Computed values

| formula | symmetry | theory | remark | net magnetic moment μ [μB/atom] |
|---|---|---|---|---|
| AgCdGaSe3 | Cm | HSE | - | 0.00 |
| Li2HfTeO6 | R3 | HSE | - | 0.00 |
| Ra3Bi2O | Cmcm | r2SCAN+rVV10 | - | 0.00 |
| Ag6AuSn | Pmm2, orthorhombic | r2SCAN+rVV10 | - | 0.00 |
| Ga26VN27 | Fm-3m, cubic | r2SCANh | the magnetic order is undecided | 0.04 |
| MgNiIn | Fddd | GGA-PBEsol | - | 0.00 |
| Mg3NF3 | Pm-3m, cubic | HSE | - | 0.00 |
| In3AlN4 | Cm, monoclinic | r2SCANh | - | 0.00 |
| Cu4Zn3Ga2 | P4/mmm | r²SCAN | - | 0.00 |
| CaHfN2 | R-3m, rhombohedral | r²SCAN | - | 0.00 |
| Zr3Mn4Ge4 | Immm, orthorhombic | r²SCAN | - | 0.00 |
| Ti4ON | Cmmm | r²SCAN | - | 0.00 |
| Sc6Bi5Te | C2/m, monoclinic | GGA-PBEsol | - | 0.00 |
| LaAgAl2 | Cmcm, orthorhombic | r²SCAN | - | 0.00 |
| K2AuZn | R3m, rhombohedral | r2SCAN+rVV10 | - | 0.00 |
| Zn11BeW12O48 | C2 | r2SCANh | - | 0.00 |